First-principles data

PBE0-D3(BJ)//ωB97X-D3(BJ) run on gas-phase dissociation ZnCl(acac) → ZnCl + acac, acac: acetylacetonato (remark: not checked against measurements) finished: bond dissociation energy at 0 K = 4.03 eV
PBE0-D3(BJ)//ωB97X-D3(BJ) run on POBr2 → POBr + Br (gas phase) (remark: not checked against measurements) finished: bond dissociation energy at 0 K = 1.33 eV
CCSD(T)//ωB97X-D3(BJ) run on gas-phase dissociation B(OiPr) → B + OiPr (remark: not checked against measurements) finished: bond dissociation energy at 0 K = 6.29 eV
B2GP-PLYP-D3(BJ)//ωB97X-D3(BJ) run on bond scission in a free CoH(CO)2 molecule to form CoH(CO) and CO (remark: not checked against measurements) finished: bond dissociation energy at 0 K = 0.88 eV